First-principles data

formula  case  method  remark  A_iso(¹⁷⁷Hf) [MHz]  ¹⁷⁷Hf anisotropic hyperfine parameter b (A∥ = a + 2b) [MHz]
m-hafnium(IV) oxide  Sn-O pair (Sn_Hf–Oᵢ), charge -1, spin 1/2, about C1 symmetry, nucleus: Hf with 8 O at 2.05 to 2.33 Å, 2.18 Å from the atom with the most spin  HSE06  this charge is never the stable one; the isotropic part lacks core polarization  -21.2  -0.67